{"formula": "orthorhombic MnO(OH) (manganese oxyhydroxide)", "sg": "Pmn21", "xc": "r2SCAN+U", "energy of formation [eV per atom]": -1.69, "experiment": "MnO(OH) (monoclinic, P21/c): formation enthalpy -577 kJ/mol (298 K)"}
{"formula": "monoclinic Hg3MnTe2Cl4", "sg": "C2/m", "xc": "r2SCAN+rVV10", "energy of formation [eV per atom]": -0.86}